DFT results

r2SCAN+rVV10//rev-vdW-DF2 predicts that the surface reaction SiH(ads) → H(ads) + Si(ads) on Ir(111) (remark: not checked against measurements) has a reaction energy with each species adsorbed separately of 0.02 eV.
HSE06-D3(BJ)//r2SCAN+rVV10 predicts that the reaction O-[C8H11O2Si]* + Ru(EtCp)2 → O-Ru(EtCp)* + [C8H11O2Si]EtCp (Ru(EtCp)2 = bis(ethylcyclopentadienyl)ruthenium) at a full inhibitor layer of trimethoxy(phenyl)silane (bound by SiPh(OMe)3 + H* → SiC8H11O2* + CH4O; 2.1 per nm²) on amorphous SiO2 surface bearing 4.1 OH groups per nm² (1.45 nm² cell) (remark: not checked against measurements; one patch of a glass that a learned potential made; the slab has a lower form) has an energy of the adsorbed products relative to the separated reactants of 2.25 eV.
optB88-vdW//rev-vdW-DF2 predicts that the decomposition of surface-bound CH3CHC(O)CHCCHC to surface-bound CH2CHC(O)CHCCHC and hydrogen adatom on Ru(0001) (remark: not checked against measurements) has a reaction energy with each species adsorbed separately of -0.38 eV.
rev-vdW-DF2//r2SCAN+rVV10 gives the reaction HfCl4 → HfCl3* + Cl* at a full inhibitor layer of 3-hexyne (bound by hexyne → C6H9* + ½ H2; 3.4 per nm²) on W(110) (clean surface) (1.48 nm² cell) (remark: not checked against measurements) an energy of the adsorbed products relative to the separated reactants of 0.89 eV.
RPBE//r2SCAN+rVV10 predicts that the reaction SiH2Cl* → SiH2* + Cl* (decomposition of an adsorbed fragment; the group's Cl moves to a surface Si atom that is three or more bonds from its site, and its Si atom bonds to a surface Ge atom that is two bonds from its site) at the two atoms of one dimer (Si-SiH2Cl and Si-Cl) on otherwise bare Si0.5Ge0.5(001)-2×1 surface, biaxially strained by −2.0% to match the in-plane lattice of Si (2.36 nm² cell) (remark: not checked against measurements; one random arrangement of the alloy; the reference surface relaxed to a lower form) has a reaction energy into the product at the optimal site identified of -0.21 eV.
r2SCAN+rVV10//rev-vdW-DF2 gives the decomposition of surface-bound CH4 to surface-bound CH3 and hydrogen adatom on Ni(111) (remark: not checked against measurements) a reaction energy with each species adsorbed separately of -0.25 eV.
r2SCAN+rVV10 predicts that the reaction Si-O + HF → Si-F + H-O of one molecule with one Si-O bond in Si4O5N2 in non-crystalline form (mean over 3 typical bonds) (remark: this method missed its lab check on reaction energies; a learned potential made the glass; at some sites the attacked bond doesn't fully break) has an E(product) − E(empty glass) − E(free molecule) of 0.30 eV.
r2SCAN+rVV10//rev-vdW-DF2 gives CH3CCH* ⟶ CH3CC* + H* at the Al-terminated (110) facet of γ-phase TiAl (remark: not checked against measurements; the slab's lower magnetic state isn't used) a reaction energy with each species adsorbed separately of -0.36 eV.
r2SCAN+rVV10 gives the reaction Ru(tmm)(CO)3 → Ru(tmm)(CO)2* + CO (Ru(tmm)(CO)3 = tricarbonyl(trimethylenemethane)ruthenium) at a full inhibitor layer of (dimethylamino)trimethylsilane (bound by SiMe3(NMe2) + H* → SiC3H9* + C2H7N; 2.0 per nm²), less one molecule per cell, on β-Si3N4(0001) surface terminated with 6.0 OH nm⁻² and 6.0 NH nm⁻² (1.50 nm² cell) (remark: not checked against measurements; the slab has a lower form) an energy of the adsorbed products relative to the separated reactants of 0.60 eV and a ΔEr for non-interacting reactants going to non-interacting products of 0.77 eV.
rev-vdW-DF2//r2SCAN+rVV10 gives the reaction [C4H8O]H* + Ru(EtCp)2 → [C4H8O]Ru(EtCp)* + EtCpH (Ru(EtCp)2 = bis(ethylcyclopentadienyl)ruthenium) at a full inhibitor layer of butanal (bound by butanal + H* → C4H9O*; 3.0 per nm²) on hydroxylated m-ZrO2(-111) slab carrying 4.5 bridging OH per nm² (1.33 nm² cell) (remark: not checked against measurements) an energy of the adsorbed products relative to the separated reactants of 1.19 eV.
optB88-vdW//rev-vdW-DF2 gives the dissociation of adsorbed CH3OH into adsorbed CH3 and OH on the Si-terminated (112) surface of tetragonal MoSi2 (remark: not checked against measurements) a reaction energy with each species adsorbed separately of -2.25 eV.
HSE06-D3(BJ)//r2SCAN+rVV10 with a ωB97M-V cluster correction predicts that the etch step (*Si)2(*SiF)Si• + ClF3(g) → (*Si)2(*SiF)SiF + ClF2(g) (the dangling bond taking F from ClF3) on Si(100)-(2×1), with one F on each dimer atom (1.18 nm² cell) (remark: not checked against measurements; other bonds change too) has an E(adsorbed products) − E(separated reactants) of -6.26 eV.
optB88-vdW//rev-vdW-DF2 gives the reaction SiClI2* → SiI2* + Cl* on Ni-terminated δ-Ni2Si(100) (axes b < a < c) (remark: not checked against measurements; a bond is so stretched that an adsorbate may be little more than its pieces) a reaction energy with each species adsorbed separately of -0.08 eV.
RPBE//rev-vdW-DF2 predicts that the bond-breaking step that turns adsorbed NH3 into adsorbed NH2 plus hydrogen adatom on Al/Ni-terminated NiAl(110) (remark: not checked against measurements) has a reaction energy with each species adsorbed separately of 0.32 eV.
optB88-vdW//rev-vdW-DF2 gives CHCC* dissociation to CH* and C2* on the Si-terminated CoSi2(111) surface at a precoverage of 8.1 O nm⁻² (1.12 nm² cell) (remark: not checked against measurements; the surface itself rearranges; the layer rearranges into a lower form than its reference; an adsorbed state may be short-lived; the layer has a lower arrangement that the search missed; the search may have missed a lower arrangement of the layer; may include a further rebuilding of the surface) a reaction energy with each species adsorbed separately of 1.12 eV.
rev-vdW-DF2 predicts that the reaction Si(CH3)2(N(C(CH3)(NCH(CH3)2))(CH(CH3)2))* → iPr-amd* + Si(CH3)2* on Cu(111) (iPr-amd: N,N'-diisopropylacetamidinate) (remark: not checked against measurements) has a reaction energy with each species adsorbed separately of 0.37 eV.